{"compound": "MgBeSe2", "space_group": "I-42d, no. 122", "system": "(110) surface plane, thickness t = 10.0 Å", "method": "HSE06", "ionisation energy [eV]": 6.7}